Calculated properties

r2SCAN+rVV10 run on unsupported (111) nanosheet of 5 cation layers taken from the cubic P-43m polymorph of ZrO2, at -1.5% biaxial strain, bare, held to its symmetry (remark: not checked against measurements) finished: σ_11 for bulk material strained to match the film (axis 1 along the 7.11 Å in-plane cell edge, tension positive) = -4.06 GPa, normal stress in the film plane at 90° to the 7.11 Å cell edge for bulk material under identical strain (compression negative) = -4.07 GPa, magnitude of the in-plane shear stress along the 7.11 Å cell edge in the bulk crystal at the same strain = 0.01 GPa
PBEsol run on calcium-doped TiO2 anatase (1 Ca in place of titanium and 1 vacant oxygen site in 12 formula units), lowest-energy arrangement identified, unstressed, Cm, a ≤ b in the ideal anatase setting (remark: not checked against measurements; includes local shifts around the defects) finished: average polar shift of Ti in the a direction = 0.011 Å, average polar displacement of Ti along b = 0.000 Å, average polar displacement of Ti along c = 0.009 Å, P_ionic from formal oxidation states = 1.8 μC cm⁻²
PBEsol run on 4-atom iridium cluster supported on monolayer PtSe2 in the 1T phase, putative global minimum, unreacted with the surface (remark: the same calculation in r2SCAN+rVV10 missed its lab check; a much lower form may have been missed; rests on an intact structure that is metastable against reacting with the surface) finished: energy gain per atom on clustering of isolated adatoms (positive if clustering is favorable) = 1.79 eV, dissociation energy for loss of one atom as an isolated adatom = 3.24 eV, per-atom energy with the bulk metal as zero = 2.83 eV, per-atom atomisation energy of the adsorbed cluster into gas-phase atoms, leaving the clean slab = 5.55 eV, E_2 + E_2 − E_N (adsorbed clusters, N the total number of atoms) = 4.24 eV
PBEsol ΔSCF on r2SCAN+rVV10 geometries run on bare TiN(100), O atom (bonded to C, and to Ti of the surface; O-C 1.18 Å, O-surface Ti 2.25 Å; one of 2 alike) of intact adsorbed tricarbonyl(1,3-cyclohexadiene)ruthenium, coverage 0.86 per nm² (remark: not checked against measurements) finished: core-level O 1s binding-energy shift (relative to O bonded to C in gaseous Ru(chd)(CO)3, after adding the adsorbate-free surface's work function) = -2.97 eV
PBEsol run on Cu/Cu(111), single adatom, without surface reaction (remark: the same calculation in r2SCAN+rVV10 missed its lab check) finished: binding energy relative to the free atom (positive = bound) = 3.11 eV
rev-vdW-DF2 on r2SCAN+rVV10 geometries run on amorphous hydrogenated silicon carbonitride (a-SiCN:H) containing 39 at.% hydrogen (Si36N22C28H54 model), reaction Si-H + HF → Si-F + H2 of one molecule with one Si-H bond, lowest among the bonds of this kind examined (remark: barely checked against measurements; the glass is a bond-switching model; probably about 0.2 eV too low, to judge by coupled cluster on molecules) finished: relative TS energy ΔE_TS (w.r.t. the gas-phase reactant and guest-free glass) = 0.50 eV
PBEsol run on perovskite polymorph of BaTiO3, (110) thin film at a biaxial misfit strain of +2%, Cm symmetry, a ≤ b in pseudocubic notation (remark: the same calculation in r2SCAN+rVV10 missed its lab check; the cell is polar, so this may be a frozen ferroelectric's response; r2SCAN+rVV10 missed a lab check of how strain shifts anatase's soft mode) finished: polar soft-mode frequency ω_SM along a = 143 1/cm, soft phonon frequency for polarization along b = 143 1/cm, soft-mode frequency along the c axis = 143 1/cm, proportion of the ionic dielectric response along a arising from the soft phonon = 0.12, soft-mode fraction of the ionic dielectric constant along b = 0.12, soft-mode fraction of the ionic dielectric constant along c = 0.13
HSE06 + one-dimensional multiphonon theory run on Ge, Ag_Ge defect, net magnetization 2 μB (q = -1), 1 μB (q = -2) (remark: the spin is unsure; from an extrapolated curve; other routes probably dominate; such values missed their lab check badly, and real capture can be far faster) finished: direct non-radiative multiphonon capture cross-section for electrons at 300 K, defect initially in charge state -1 = 4e-20 cm², direct non-radiative multiphonon capture cross-section for electrons at 150 K, defect initially in charge state -1 = 2e-21 cm², direct non-radiative multiphonon capture cross-section for electrons at 450 K, defect initially in charge state -1 = 1.3e-19 cm², direct multiphonon electron capture coefficient at 300 K for the defect in charge state -1 = 1e-12 cm³/s, thermal activation energy of σ_n near 300 K, electron capture at q = -1 = 0.09 eV
LDA run on parallel two-layer stack with ZrS2 (AbC) below and HfS2 (BcA) above, sites labeled bottom to top, uppercase for anions and lowercase for cations, strained to the same lattice parameter (remark: not checked against measurements) finished: stacking energy relative to AbC AbC = 38.95 meV per unit cell, perpendicular distance between facing atomic planes of neighbouring layers = 2.970 Å, dipole potential step (upper vacuum relative to lower vacuum) = 18.7 mV, interlayer shear frequency ω_S in the rigid-layer model = 8.3 1/cm, rigid-layer breathing mode frequency = 35.0 1/cm
vdW-DF2 run on H2Se/NiAl(110) adsorption system with a bare substrate, molecular adsorption, coverage 1.08 nm⁻² (remark: the same calculation in r2SCAN+rVV10 missed its lab check; at best metastable, as a reacted form is lower in r2SCAN+rVV10) finished: adsorbate binding energy E_b (more negative = stronger binding) = -0.23 eV
r2SCAN+rVV10 on rescaled r2SCAN geometries run on Ta2N in #162, one Cl atom captured by the Ta monovacancy, Cl coordination: 5 Ta + 4 N, incl. E_f(V_Ta) vs. elemental Ta, Cl source: HCl, H2 released (remark: not checked against measurements) finished: energy of solution ΔE_sol (ZPE not included) = 3.88 eV, energy of solution corrected for zero-point vibrations using r2SCAN frequencies = 3.88 eV
r2SCAN+rVV10 run on tetragonal P42/nmc ZrO2 with Ga and Ta substituting 6.25% and 6.25% of the cations, respectively, no applied stress, one SQS realization with cell contents Zr28Ga2Ta2O64 (remark: this method missed its lab check; the cell is held, and may deform if free) finished: average clamped static dielectric constant = 54.9, lowest principal static κ at fixed strain = 18.0, middle principal static relative permittivity at fixed strain = 67.9, largest principal low-frequency dielectric constant, clamped (fixed strain) = 78.7